DFT results

## ZnInPS (space group R3m, rhombohedral)
r²SCAN results
directional harmonic mean hole mass ⟨1/m<sub>h</sub>*⟩⁻¹: 0.251 m_e
G<sub>H</sub>: 32.77 GPa
Hill-averaged Young's modulus: 84.95 GPa
elastic stiffness constant C<sub>11</sub>: 119.7 GPa
elastic stiffness constant C<sub>12</sub>: 46.63 GPa

## Li4HF3 (space group Pm-3m), +0.75% uniaxial strain along [111]
PBEsol results
directional harmonic mean hole mass ⟨1/m<sub>h</sub>*⟩⁻¹: 1.950 m_e
strain energy per atom: 0.183 meV atom⁻¹
longitudinal stress in uniaxial tension (+) or compression (−): 0.990 GPa

## LiP<sub>3</sub>O<sub>8</sub> (space group C2/m, monoclinic)
LDA results
directional harmonic mean hole mass ⟨1/m<sub>h</sub>*⟩⁻¹: 1.673 m_e

## HfSn<sub>2</sub>S<sub>6</sub> (hafnium tin sulfide), two-dimensional (2D) nanosheet
LDA results
directional harmonic mean hole mass ⟨1/m<sub>h</sub>*⟩⁻¹: 0.354 m_e

## ordered Cd<sub>0.2</sub>Zn<sub>0.8</sub>Se<sub>0.6</sub>Te<sub>0.4</sub> (space group Cm, monoclinic), (001)-plane biaxial strain: -0.8%
PBEsol results
remark: doubtful
directional harmonic mean hole mass ⟨1/m<sub>h</sub>*⟩⁻¹: 0.460 m_e

## sodium orthotantalate (space group I-42m, tetragonal)
PBEsol results
remark: doubtful
directional harmonic mean hole mass ⟨1/m<sub>h</sub>*⟩⁻¹: 6.274 m_e

## ZnAl<sub>4</sub>P<sub>4</sub>S (space group R3m, rhombohedral)
r²SCAN results
directional harmonic mean hole mass ⟨1/m<sub>h</sub>*⟩⁻¹: 0.468 m_e

## Ga6PAs5 (space group C2), +2% uniaxial strain along [100]
MVS results
directional harmonic mean hole mass ⟨1/m<sub>h</sub>*⟩⁻¹: 0.218 m_e

## Cs<sub>2</sub>PtAs<sub>2</sub> (cesium platinum arsenide) (space group Cmcm, orthorhombic)
PBEsol results
remark: doubtful
directional harmonic mean hole mass ⟨1/m<sub>h</sub>*⟩⁻¹: 0.691 m_e

## YGeTaO6 (space group P312)
N12 results
remark: doubtful
directional harmonic mean hole mass ⟨1/m<sub>h</sub>*⟩⁻¹: 2.264 m_e

## Cs<sub>2</sub>TeAt<sub>6</sub> (space group I4/mmm, tetragonal)
OFR2 results
remark: doubtful
directional harmonic mean hole mass ⟨1/m<sub>h</sub>*⟩⁻¹: 0.777 m_e

## Sr2AuO2I (space group R-3m)
r²SCAN results
remark: doubtful
directional harmonic mean hole mass ⟨1/m<sub>h</sub>*⟩⁻¹: 6.559 m_e

## BaMgC<sub>2</sub>N<sub>4</sub> (space group R-3m, rhombohedral)
LDA results
remark: doubtful
directional harmonic mean hole mass ⟨1/m<sub>h</sub>*⟩⁻¹: 1.006 m_e

## zirconium germanate (space group P2<sub>1</sub>/c, monoclinic)
r²SCAN results
directional harmonic mean hole mass ⟨1/m<sub>h</sub>*⟩⁻¹: 1.929 m_e

## C<sub>8</sub>H<sub>6</sub>N<sub>2</sub>O<sub>2</sub>Se<sub>4</sub> (space group P-1, triclinic)
r2SCAN+D3(BJ) results
directional harmonic mean hole mass ⟨1/m<sub>h</sub>*⟩⁻¹: 0.510 m_e

## delafossite ScCuO2 (space group R-3m), +1.5% biaxial strain in the (11-20) plane
TASK results
remark: doubtful
directional harmonic mean hole mass ⟨1/m<sub>h</sub>*⟩⁻¹: 1.093 m_e

## Rb<sub>2</sub>AgRhF<sub>6</sub> (rubidium silver rhodium fluoride) (space group Fm-3m, cubic)
r²SCAN results
remark: doubtful
directional harmonic mean hole mass ⟨1/m<sub>h</sub>*⟩⁻¹: 5.828 m_e

## C2HgN2Se2 (space group C2/m), at 1 GPa
LDA results
directional harmonic mean hole mass ⟨1/m<sub>h</sub>*⟩⁻¹: 0.629 m_e

## Ga<sub>2</sub>AlP<sub>3</sub> (gallium aluminum phosphide) (space group Cm, monoclinic), (010)-plane biaxial strain: +1%
PBEsol results
directional harmonic mean hole mass ⟨1/m<sub>h</sub>*⟩⁻¹: 0.298 m_e
strain energy per atom: 2.137 meV atom⁻¹
average in-plane stress (σ<sub>xx</sub> + σ<sub>yy</sub>)/2 (tensile > 0): 1.785 GPa

## CaPbTl<sub>2</sub>Se<sub>2</sub>Br<sub>2</sub> (space group R3m, rhombohedral), [0001]–[11-20] shear strain: +3.6%
rev-vdW-DF2 results
directional harmonic mean hole mass ⟨1/m<sub>h</sub>*⟩⁻¹: 0.378 m_e
strain energy per atom: 1.590 meV atom⁻¹
shearing stress (τ): 0.437 GPa

## Si<sub>2</sub>H<sub>7</sub>N<sub>3</sub>O<sub>2</sub> (space group P-1, triclinic)
LDA results
remark: doubtful
directional harmonic mean hole mass ⟨1/m<sub>h</sub>*⟩⁻¹: 7.439 m_e

## Hf<sub>4</sub>PdPtNi<sub>2</sub>Si<sub>4</sub> (space group Pm, monoclinic)
TPSS results
directional harmonic mean hole mass ⟨1/m<sub>h</sub>*⟩⁻¹: 0.667 m_e

## Ga<sub>4</sub>Al<sub>3</sub>Sb<sub>2</sub>As<sub>5</sub> (space group Imm2, orthorhombic)
TASK results
directional harmonic mean hole mass ⟨1/m<sub>h</sub>*⟩⁻¹: 0.221 m_e

## Pb<sub>2</sub>CdSeO<sub>6</sub> (space group Fm-3m, cubic)
r²SCAN results
remark: doubtful
directional harmonic mean hole mass ⟨1/m<sub>h</sub>*⟩⁻¹: 1.728 m_e